[PBEsol] Sc2CoGaGe in C2/m, -4.5% [100] uniaxial strain: density of states within about 0.2 eV of the Fermi level = 0.660 states/eV per atom, energy relative to the unstrained cell = 16.25 meV/atom, uniaxial stress, positive in tension = -6.949 GPa
[SevenNet-l3i5+D3(BJ) (machine-learned potential)] LaYO3 in R3: formation energy = -3.53 eV per atom
[LDA] BaCu4As2 in R-3m, biaxial ε∥ = +1.6%, (0001) plane: density of states within about 0.2 eV of the Fermi level = 0.211 states/eV per atom
[r2SCAN] Fe4Pt3Pd in Pmmm: volume = 13.8 Å³ per atom